Computed values

formula & symmetry & case & method & remark & calcium-43 NQCC [MHz] & Voronoi atomic spin population ρ [electrons] \\
\hline
cubic Y2O3 & Ia-3 & Ca on Y's site next to Si on Y's site, charge -1, spin 1/2, on the Y site with 6 O at a mean 2.28 Å and the Y site with 6 O at a mean 2.28 Å, about C1 symmetry, nucleus: Ca with 6 O at 2.27 to 2.71 Å, part of the defect, 6.62 Å from the atom with the most spin & r2SCAN on HSE06 geometries & this charge is never the stable one & 3.96 & 0.000 \\